Simulation summary

PBEsol+D3(BJ) gives Li2O in P42/mnm (+1.5% uniaxial strain along [100]) a ΔE vs. the undeformed cell of -0.095 meV per atom and a uniaxial tensile stress (negative in compression) of -0.758 GPa.

DFT (PBEsol) gives Ca1 Mg1 S2 in P4/mmm, tetragonal (+3.6% biaxial strain in the (001) plane) a ΔE vs. the undeformed cell of 22.77 meV per atom and a mean in-plane stress σ$_{∥}$ (positive = tensile) of 4.614 GPa.

Stillinger-Weber (force field) gives ordered CdS$_{0.5}$Se$_{0.25}$Te$_{0.25}$ in R3m, rhombohedral (+1.5% uniaxial strain along [1-100]) a ΔE vs. the undeformed cell of 1.447 meV per atom and a uniaxial tensile stress (negative in compression) of 1.128 GPa.

HISS+SOC gives Zr8AgAuIn2 in C2/m (+3% biaxial strain in the (001) plane) (remark: doubtful) a ΔE vs. the undeformed cell of -7.045 meV per atom.

DFT-LDA gives AgBiOSe in P4/nmm (+3% biaxial strain in the (110) plane) a ΔE vs. the undeformed cell of 15.04 meV per atom and a mean in-plane stress σ$_{∥}$ (positive = tensile) of 4.165 GPa.

DFT (PBEsol) predicts that Ba2CaZn3O3S3 in R3 (-4.5% biaxial strain in the (0001) plane) has a ΔE vs. the undeformed cell of 34.12 meV per atom and a mean in-plane stress σ$_{∥}$ (positive = tensile) of -6.525 GPa.

HSEsol predicts that Co3 Hf1 In3 Zn3 Zr2 in Imm2, orthorhombic (+1.5% biaxial strain in the (001) plane) has a ΔE vs. the undeformed cell of 2.493 meV per atom and a mean in-plane stress σ$_{∥}$ (positive = tensile) of 1.718 GPa.

MACE-MPA-0 (machine-learned potential) gives O6 Sb1 Sc1 Sr2 in I4/m, tetragonal (+1.6% biaxial strain in the (110) plane) a ΔE vs. the undeformed cell of 6.441 meV per atom and a mean in-plane stress σ$_{∥}$ (positive = tensile) of 4.657 GPa.

PET-OMAD-S (machine-learned potential) gives Be3 Hg1 Te4 in P$\bar{4}$3m, cubic (-3% biaxial strain in the (110) plane) a ΔE vs. the undeformed cell of 14.11 meV per atom and a mean in-plane stress σ$_{∥}$ (positive = tensile) of -3.042 GPa.

DFT (r2SCAN) gives In2 N4 Sc1 Y1 in P2/m, monoclinic (-1.2% biaxial strain in the (001) plane) a ΔE vs. the undeformed cell of 5.124 meV per atom and a mean in-plane stress σ$_{∥}$ (positive = tensile) of -5.148 GPa.

DFT (r2SCAN) predicts that CuPt-type In$_{0.5}$Ga$_{0.5}$P (+3% biaxial strain in the (10-10) plane) has a ΔE vs. the undeformed cell of 18.93 meV per atom and a mean in-plane stress σ$_{∥}$ (positive = tensile) of 4.294 GPa.

DFT (r2SCAN) gives F2 Fr1 K1 in R$\bar{3}$m, rhombohedral (-3.6% biaxial strain in the (0001) plane) a ΔE vs. the undeformed cell of 9.307 meV per atom and a mean in-plane stress σ$_{∥}$ (positive = tensile) of -1.823 GPa.

DFT (PBEsol) gives SrCa2SSe2 in Immm (-2.4% biaxial strain in the (001) plane) a ΔE vs. the undeformed cell of 10.42 meV per atom and a mean in-plane stress σ$_{∥}$ (positive = tensile) of -2.804 GPa.

DFT (r2SCAN) predicts that H6 Na1 Ru1 Y1 in F$\bar{4}$3m, cubic (-1.6% biaxial strain in the (111) plane) has a ΔE vs. the undeformed cell of 2.367 meV per atom and a mean in-plane stress σ$_{∥}$ (positive = tensile) of -2.579 GPa.

DFT (PBEsol) gives Ag1 Se2 Y1 in C2/m, monoclinic (-1% biaxial strain in the (010) plane) a ΔE vs. the undeformed cell of 1.255 meV per atom and a mean in-plane stress σ$_{∥}$ (positive = tensile) of -0.826 GPa.

BEEF-vdW gives InVO$_{4}$-V (+3% biaxial strain in the (001) plane, other dimensions held) a ΔE vs. the undeformed cell of 17.23 meV per atom and a mean in-plane stress σ$_{∥}$ (positive = tensile) of 7.539 GPa.

SG4 predicts that Ag2 Ge1 Hg1 Te4 in I$\bar{4}$, tetragonal (-0.75% biaxial strain in the (001) plane) has a ΔE vs. the undeformed cell of 0.420 meV per atom and a mean in-plane stress σ$_{∥}$ (positive = tensile) of -0.285 GPa.

PET-MAD-S 1.6 (machine-learned potential) gives ordered Hg$_{0.5}$Zn$_{0.5}$Se$_{0.75}$Te$_{0.25}$ in Cm, monoclinic (+2.4% biaxial strain in the (001) plane, other dimensions held) a ΔE vs. the undeformed cell of 10.43 meV per atom and a mean in-plane stress σ$_{∥}$ (positive = tensile) of 2.428 GPa.

r²SCAN+rVV10 gives ordered Al$_{0.5}$Ga$_{0.5}$SbO$_{4}$ in P2, monoclinic (+0.5% biaxial strain in the (001) plane) a ΔE vs. the undeformed cell of 0.635 meV per atom and a mean in-plane stress σ$_{∥}$ (positive = tensile) of 1.974 GPa.

PET-OMAD-S (machine-learned potential) gives As1 B5 N3 P1 in Imm2, orthorhombic (+4.5% biaxial strain in the (100) plane) a ΔE vs. the undeformed cell of 51.69 meV per atom and a mean in-plane stress σ$_{∥}$ (positive = tensile) of 20.73 GPa.

WC gives Ba2 Li2 S5 Zr1 in C2/m, monoclinic (-1% biaxial strain in the (001) plane) a ΔE vs. the undeformed cell of 1.582 meV per atom and a mean in-plane stress σ$_{∥}$ (positive = tensile) of -1.093 GPa.

r²SCAN+SOC gives HfSnO4 in C2/c (+0.75% biaxial strain in the (100) plane) a ΔE vs. the undeformed cell of 1.656 meV per atom and a mean in-plane stress σ$_{∥}$ (positive = tensile) of 3.080 GPa.

DFT (PBEsol) gives Cl1 O6 Pt1 Rb1 in P312, trigonal (+1% uniaxial strain along [0001]) a ΔE vs. the undeformed cell of 0.277 meV per atom and a uniaxial tensile stress (negative in compression) of 0.605 GPa.

DFT (PBEsol) gives Al2 Si1 Te1 in I$\bar{4}$2d, tetragonal (+1.5% shear strain between [001] and [100]) a ΔE vs. the undeformed cell of 0.674 meV per atom and a τ of 0.550 GPa.

CHGNet 0.3.0 (machine-learned potential) gives RuO2 in P42/mnm (+0.5% uniaxial strain along [100]) a ΔE vs. the undeformed cell of 0.029 meV per atom and a uniaxial tensile stress (negative in compression) of 0.197 GPa.

LAK gives ordered AlP$_{0.5}$Sb$_{0.5}$ in R3m, rhombohedral (+2.4% biaxial strain in the (0001) plane) a ΔE vs. the undeformed cell of 12.88 meV per atom and a mean in-plane stress σ$_{∥}$ (positive = tensile) of 3.272 GPa.

r²SCAN+rVV10 predicts that L12 Pt$_{3}$Ni (+6.75% shear strain between [110] and [001]) (remark: doubtful: the cells may be in different spin or electronic states, so their differences needn't come from the stated change) has a ΔE vs. the undeformed cell of 13.71 meV per atom.

DFT (PBEsol) gives ordered Sn$_{0.125}$Si$_{0.875}$ in Cm, monoclinic (-0.8% biaxial strain in the (001) plane) a ΔE vs. the undeformed cell of 1.461 meV per atom and a mean in-plane stress σ$_{∥}$ (positive = tensile) of -1.368 GPa.

DFT (PBEsol) gives Nb1 P2 in C2/m, monoclinic (+3.6% uniaxial strain along [010]) a ΔE vs. the undeformed cell of 14.25 meV per atom and a uniaxial tensile stress (negative in compression) of 7.602 GPa.

PET-OMat-S (machine-learned potential) gives Be1 Br1 Cl3 Cu2 in Cm, monoclinic (-1.6% biaxial strain in the (010) plane) a ΔE vs. the undeformed cell of 1.807 meV per atom and a mean in-plane stress σ$_{∥}$ (positive = tensile) of -0.825 GPa.

MACE-MPA-0 (machine-learned potential) predicts that Ag2 S4 Si1 Zn1 in Pc, monoclinic (-3% uniaxial strain along [001]) has a ΔE vs. the undeformed cell of 2.762 meV per atom and a uniaxial tensile stress (negative in compression) of -1.317 GPa.

SevenNet-l3i5+D3(BJ) (machine-learned potential) gives F6 Li1 Ru1 in P312, trigonal (+2.4% biaxial strain in the (0001) plane, other dimensions held) a ΔE vs. the undeformed cell of 2.766 meV per atom and a mean in-plane stress σ$_{∥}$ (positive = tensile) of 1.423 GPa.